First-principles data

formula & space group & functional & theoretical band gap Eg [eV] & experimental value \\
\hline
tetragonal NaNbO₃ & P4/mbm, no. 127 & r²SCAN & 2.11 & NaNbO3 (Pbcm): band gap = 3.26 eV \\
TaNb2VTe8 & R3m & r2SCAN+rVV10 & 0.00 & - \\
Hf3ZrO8 & P2 & r²SCAN & 5.11 & - \\
NaCa₄B₃N₆ & Im3̄m, no. 229 & GW (G0W0@r2SCAN) & 3.96 & - \\
Ca₂Ni₆P₅ & Pmmn, no. 59 & r²SCAN & 0.00 & - \\
AlGeTe3 & P-31m & r²SCAN & 1.44 & - \\
hexagonal delafossite CuScO₂ & - & an optimally tuned hybrid with spin-orbit coupling & 4.25 & CuScO2 (phase not stated): optical gap = 3.3 eV \\
ScTi4N5 & Immm & r²SCAN & 0.00 & - \\